formula  symmetry  case  method  remark  result
the aqueous oxidation of the Ge-Te bond of GeH2(OH)-TeGeH3 (a cluster model of GeTe) by Br2  -  3 further explicit waters, etchant at 1 mol/L, multistep oxidation  PBE0-D3(BJ)/SMD//B3LYP-D4  this method missed its lab check; in ωB97M-V/SMD it lies below a neighboring minimum, so is no barrier from that side  ΔG‡(TS1) vs. separated reactants (Te–Br formation, 25 °C) 23.0 kJ/mol
IrCl* dissociation to Ir* and Cl* on Ir(111) at a preadsorbed Si coverage of 16.5 nm⁻²  -  in-plane cell area 1.03 nm²  harmonic transition-state theory on optB88-vdW//rev-vdW-DF2  the same calculation in rev-vdW-DF2 missed its lab check on clean surfaces' barriers; the surface itself rearranges; the layer has a lower arrangement that the search missed; the saddle has no imaginary mode on a rigid slab; counts from the reactant's rearranged layer; the top may be too high, as its layer is in a higher form than the reactant's; the layer is metastable  log10 of the reverse rate constant in s⁻¹ at 300 °C, per site at unit coverages 1.6
a 5-atom Ru cluster on bare CoSi2(111), ending in a Si-Co-Si trilayer  -  unreacted with the surface  r2SCAN+rVV10  this method missed its lab check; the flat form isn't level  energy of the heaped or upright form less the flat-lying form 4.05 eV
4-hydroxypent-3-en-2-one adsorbed on the bare Mo(110) surface  -  undissociated, 0.89 molecules/nm²  vdW-DF2  the same calculation in r2SCAN+rVV10 missed its lab check  adsorption energy (negative if bound) -1.44 eV
SiFN(CH$_3$)$_2$* → N(CH$_3$)$_2$* + SiF* on Si-terminated PtSi(011) (lattice parameters b < a < c)  -  -  rev-vdW-DF2  -  r(N···Si) of the scissile bond in the transition structure 2.45 Å; imaginary frequency of the transition state (magnitude, rigid slab) 135 cm⁻¹; q$_{Bader}$(ads) at the TS -0.09 e; E$_{ZPE}$(TS) − E$_{ZPE}$(IS) -0.05 eV
Mg and Mo co-doped wurtzite GaN (6.25% and 2.08% of cation sites, respectively)  -  stress-free, Ga$_{44}$Mg$_3$MoN$_{48}$ SQS supercell, one configuration, monodomain  r2SCAN  the same calculation in r2SCAN+rVV10 missed its lab check  piezoelectric coefficient d$_{33}$ 3.0 pm/V; piezoelectric coefficient d$_{31}$ -1.5 pm/V; piezoelectric coefficient d$_{15}$ -2.9 pm/V; effective piezoelectric coefficient d33,f of a clamped film along c 2.18 pm/V
La$_3$Sn$_4$  Cmcm  r2SCAN-relaxed structure, a < b < c  r2SCAN + spin-orbit coupling + Boltzmann transport with a constant mean free path  the same calculation in r2SCAN missed its lab check  n$_H$(295 K) from the magnitude of the mean Hall coefficient 0.626 ×10²² cm⁻³; μ$_{Hall}$/ℓ (T = 295 K, MFP ℓ in nm) 2.52 cm²/(V s)
gallium-doped 3C-SiC (F-43m) with [Ga_C] = 7.6×10²⁰ cm⁻³ (1.56% of that sublattice)  -  periodic dopants in charge state q = 0, undoped lattice parameters from r2SCAN, w/o SOC  TASK on r2SCAN geometries  not checked against measurements  calculated mean energy of the majority-spin Ga p level in the gap (above the valence band edge) 0.95 eV; calculated bottom of the majority-spin Ga p level in the gap (above the valence band edge) 0.58 eV; calculated top of the majority-spin Ga p level in the gap (above the valence band edge) 1.22 eV; occupation of the majority-spin Ga-p level between the VBM and CBM 100 %; share on Ga of the majority-spin Ga p level in the gap 30 %
reaction Al(CH3)3* → Al(CH3)2* + CH3* on Al-terminated θ-CuAl2(001) precovered with 2.2 dmap per nm²  -  1.83 nm² cell, dmap: 1-dimethylamino-2-propoxide  harmonic transition-state theory on optB88-vdW//rev-vdW-DF2  the same calculation in rev-vdW-DF2 missed its lab check on clean surfaces' barriers; the surface itself rearranges; the layer rearranges into a higher form than its reference, and a lower one may exist; getting through the layer probably has a higher barrier; may be too fast, as any rise to the separated fragments isn't counted  log₁₀ of the forward rate constant k$_f$ (s⁻¹) at 200 °C 1.2; log₁₀ of the forward rate constant k$_f$ (s⁻¹) at 300 °C 3.2; log₁₀ of the forward rate constant k$_f$ (s⁻¹) at 400 °C 4.5; log10 γ (reaction probability per gas-phase collision with the surface, no blocking by the layer, 300 °C) -4.4
single molybdenum adatom at an A-type step, with its square microfacet, on Rh(111)  -  -  transition-state theory on RPBE with PBEsol's prefactor  the same calculation in r2SCAN+rVV10 missed its lab check on barriers; the adatom is metastable, as it's lower once it enters or rearranges the surface  terrace site-to-site jump frequency per path at 25 °C 290000 s⁻¹; terrace site-to-site jump frequency per path at 100 °C 7.6e+06 s⁻¹; terrace site-to-site jump frequency per path at 250 °C 3.2e+08 s⁻¹; terrace site-to-site jump frequency per path at 400 °C 2.6e+09 s⁻¹
reaction VI(g) + e⁻ → V⁺(g) + I⁻(g) + e⁻  -  -  r2SCAN-D4//ωB97X-D3(BJ)  not checked against measurements  E$_{th}$ (thermochemical, 0 K) 6.98 eV
amorphous SiO$_2$ surface with an OH density of 4.1 nm⁻²  -  reaction C5H13O2Si* + H2 → C5H14O2Si + H* at a full inhibitor layer of trimethoxy(propyl)silane (bound by Si(nPr)(OMe)3 + H* → SiC5H13O2* + CH4O; 2.8 per nm²), A = 1.45 nm² per cell  rev-vdW-DF2//r2SCAN+rVV10  r2SCAN+rVV10 missed its lab check on layers' densities and losses; one patch of a glass that a learned potential made; the slab has a lower form  TS energy relative to separated reactants 2.50 eV; largest barrier from any local minimum along the path 2.47 eV; energy of the adsorbed products relative to the separated reactants 1.53 eV; reaction energy including product desorption, relative to the separated reactants 1.87 eV; gaseous product desorption energy 0.34 eV
initially bare AlN(10$\bar{1}$0) after substitution of 1.1 N per nm², each by 3 Br  -  reaction N(surface) + 3 HBr(g) → 3 Br(surface) + NH3(g), surface area of 0.93 nm² per cell  RPBE//r2SCAN+rVV10  not checked against measurements  mean differential reaction energy over the range from zero to this coverage -3.92 eV
interstitial molecular N$_2$ in low-density amorphous InGaZnO$_4$ (ρ = 5.24 g/cm³)  -  adjacent to a void, where the charge 0 state is an N$_2$ molecule with no metal bound to either N, Fermi energy at the conduction band edge, relative to gaseous N$_2$  DD-PBE0  a learned potential made the glass; not checked against measurements; without dispersion; one site in one model  defect formation energy, q = 0 0.40 eV
β-NiH  -  -  optB88-vdW//rev-vdW-DF2  not checked against measurements  ΔH$_f$(298 K) from Ni(s) and H$_2$(g, 1 bar), harmonic approximation -0.014 eV atom⁻¹
amorphous In-Zn oxide (In:Zn = 1:3)  -  O atom (bonded to 3 In and 2 Zn; to 2 In and 2 Zn without the defect; 2.93 Å from the defect) at an O vacancy (charge 0; the missing O was bonded to 1 In and 3 Zn; nearest metals Zn at 1.4 Å, Zn at 1.8 Å, In at 2.0 Å, Zn at 2.5 Å and Zn at 3.1 Å)  HSE06 on r2SCAN geometries  such values missed their lab check; a learned potential made the glass; the structure isn't a minimum in HSE06  ¹⁷O quadrupolar coupling constant C_Q 2.04 MHz